- Ba2AuO3 (Immm): r²SCAN ρ_calc 7.795 g/cm^3, mean nearest-neighbor separation 2.279 Å, unit-cell edge length a 3.764 Å, unit-cell edge length b 4.444 Å, c-axis length 13.24 Å, Au-site bond length averaged over the 4 nearest neighbours 2.149 Å
- Ta2ZrVN4 (P4mm): r²SCAN (remark: not the ground state; doubtful) ρ_calc 10.96 g/cm^3, mean nearest-neighbor separation 2.153 Å, unit-cell edge length a 3.075 Å, c-axis length 8.971 Å, Zr-site bond length averaged over the 6 nearest neighbours 2.222 Å
- SrGaSn3 (I4mm): GGA-PBEsol ρ_calc 6.112 g/cm^3, mean nearest-neighbor separation 2.879 Å, unit-cell edge length a 5.300 Å, c-axis length 9.934 Å, Ga-site bond length averaged over the 5 nearest neighbours 2.781 Å
- SnPbSe4O12 (P-1): r²SCAN ρ_calc 4.924 g/cm^3, mean nearest-neighbor separation 1.751 Å, unit-cell edge length a 4.882 Å, unit-cell edge length b 7.022 Å, c-axis length 8.655 Å, average distance d_avg from Sn to the 6 nearest atoms 2.055 Å
- InB2As3 (Imm2): r²SCAN ρ_calc 5.654 g/cm^3, mean nearest-neighbor separation 2.175 Å, unit-cell edge length a 3.616 Å, unit-cell edge length b 11.00 Å, c-axis length 5.332 Å, In-site bond length averaged over the 4 nearest neighbours 2.575 Å
- GdMnCo4 (F-43m): GGA-PBEsol (remark: not the ground state) ρ_calc 9.246 g/cm^3, mean nearest-neighbor separation 2.549 Å, unit-cell edge length a 6.852 Å, Gd-site bond length averaged over the 16 nearest neighbours 2.874 Å
- Cu5Ag (P-6m2): r²SCAN ρ_calc 9.364 g/cm^3, mean nearest-neighbor separation 2.530 Å, unit-cell edge length a 2.627 Å, c-axis length 12.62 Å, Cu-site bond length averaged over the 12 nearest neighbours 2.595 Å
- ordered Sn0.25Si0.75O2 (C2/m): r²SCAN ρ_calc 5.227 g/cm^3, mean nearest-neighbor separation 1.801 Å, unit-cell edge length a 8.560 Å, unit-cell edge length b 5.655 Å, c-axis length 4.346 Å, angle between the a and c axes of the conventional cell 91.70 deg
- ordered Ga0.5In0.5As0.75Sb0.25 (Fmm2): r²SCAN ρ_calc 5.493 g/cm^3, mean nearest-neighbor separation 2.544 Å, unit-cell edge length a 8.453 Å, unit-cell edge length b 8.488 Å, c-axis length 12.06 Å, average distance d_avg from In to the 4 nearest atoms 2.670 Å
- ordered Zr2.5Ti0.5ZnIn2 (I4/mmm): r²SCAN ρ_calc 7.483 g/cm^3, mean nearest-neighbor separation 2.981 Å, unit-cell edge length a 4.370 Å, c-axis length 25.42 Å, average distance d_avg from Zr to the 12 nearest atoms 3.057 Å, average distance d_avg from Ti to the 12 nearest atoms 3.080 Å
- BeTlAlSe4 (I-4): r²SCAN ρ_calc 5.314 g/cm^3, mean nearest-neighbor separation 2.335 Å, unit-cell edge length a 5.701 Å, c-axis length 10.70 Å, Tl-site bond length averaged over the 4 nearest neighbours 2.674 Å
- AsInO3 (Pna21): r²SCAN ρ_calc 6.135 g/cm^3, mean nearest-neighbor separation 1.884 Å, unit-cell edge length a 6.082 Å, unit-cell edge length b 5.275 Å, c-axis length 8.023 Å, As-site bond length averaged over the 6 nearest neighbours 2.301 Å